r2SCAN+rVV10 predicts that Fm-3m KCl(100) on I-42d MgGeAs2(001) has a work of separation W_sep of 0.413 J/m², a shortest interfacial contact distance of 2.48 Å and an interfacial dipole of -2.05 eV.
r2SCAN+rVV10 with HSE06 band edges gives a Ni3B(010) contact to Sr2ZnN2(001) (remark: this method failed a lab check: a barrier's change between two metals on one substrate) an electron Schottky barrier of 0.587 eV and a hole Schottky barrier of 1.03 eV.